First-principles data

## Zr3TaC2 (P-3m1)
HSE results
remark: doubtful: it includes the strain energy of another functional's geometry
ΔE_f: -0.7 eV/atom

## Y4IrO3 (Cmmm)
AM05 results
near-Fermi-level density of states (DOS, window half-width ≈ 0.2 eV): 0.592 states/eV per atom

## C10H6Tl2F4N4 (C2/m), at 2 GPa
r²SCAN+D3(BJ) results
frequency of the lowest Γ-point optical mode (negative values denote imaginary frequencies): 21.24 cm^-1

## Os4Si3Ge3 (C222)
r²SCAN results
volume per atom: 15 Å³/atom